Task: estimate the HSE06+D3 result for LuBi$_{3}$O$_{4}$Se$_{2}$ [Amm2, No. 38].
Answer: magnetization M 0.00 Bohr magnetons per atom

Q: What does PBE give for K3NbSe4 [Cmc21]?
A: The magnetization M is 0.00 Bohr magnetons per atom.

Q: What does r2SCAN give for Cu$_{4}$TiS$_{4}$ [I$\bar{4}$2m, No. 121]?
A: The magnetization M is 0.00 Bohr magnetons per atom.

Q: What does r2SCAN+U give for MnRuVO$_{6}$ [P312, No. 149]?
A: The magnetization M is 0.22 Bohr magnetons per atom.

Task: estimate the r2SCAN+rVV10 result for GdGaF6 [R-3].
Answer: magnetization M 0.88 Bohr magnetons per atom

Task: estimate the r2SCAN result for BaPdPb$_{3}$ [I4mm, No. 107].
Answer: magnetization M 0.00 Bohr magnetons per atom

Q: What does r2SCAN+rVV10 give for ordered Ba$_{0.2}$Sr$_{0.8}$O [I4/mmm, No. 139]?
A: The magnetization M is 0.00 Bohr magnetons per atom.

Q: What does PBE give for BaLaMnH$_{6}$ [P4/nmm, No. 129]?
A: The magnetization M is 0.00 Bohr magnetons per atom.